Simulation summary

rVV10+SOC run on TaV3S4Se4 (P3m1, #156) finished: magnetic moment = 0.24 μB/atom
HSE06 run on MnPd2PtO6 (Cmmm, #65), +1.5% biaxial strain in the (001) plane finished: magnetic moment = 0.50 μB/atom